First-principles data

We ran rev-vdW-DF2 on SiCl adsorbed on Si-terminated tetragonal WSi2(112) precovered with 14.5 Si per nm² (1.24 nm² cell) (remark: this method missed its lab check on clean surfaces; the surface itself rearranges; the layer rearranges into a lower form than its reference; the search may have missed a lower arrangement of the layer) and found that its formation energy referenced to gas-phase SiH4, HCl and H2 is -1.53 eV and its change in adsorption energy relative to the clean surface (positive = weaker binding) is -0.41 eV.
We ran r2SCAN on Fe on the Hf site (Fe_Hf) in ordered Hf0.5Zr0.5O2 (Pc) (net spin 4 μB at charge +2 and 5 μB at charge +1, in a metastable form at charge +2) (remark: the same atoms are lower as another defect; may be a broken-symmetry spin state; the spin is unsure; a lower electronic state was found; the carrier changes its orbital on the way; the host also self-traps holes; such barriers missed their lab check, and real ones can be far lower) and found that its Eb,p (classical, CC diagram, q = +1 before capture) is 0.10 eV.